First-principles data

| Crystal | System | Theory | Remark | Minimum E$_{seg}$ with respect to an equivalent bulk TiSi$_2$ site (negative if bound) [eV] |
|---|---|---|---|---|
| Mn substituting for Ti at the (113) twin boundary in C54 TiSi2 | 1.4 solute atoms per nm², with a the shortest axis and c the longest | r2SCAN | not checked against measurements | -0.98 |